Simulation summary

1. BuPO3H2 adsorbed on dried amorphous SiO2, with strained, exposed Si and 1.4 free OH per nm², coverage 0.69 per nm², reacted: split into C4H10PO3 (on Si) and H (on O), 1 O-H bond opened: rev-vdW-DF2//r2SCAN+rVV10 (remark: the same calculation in r2SCAN+rVV10 missed its lab check; one small patch, and a learned potential made the glass; the surface is metastable, as it has a lower form; other products may be lower) reactive adsorption energy from the gas (negative if exothermic) -3.12 eV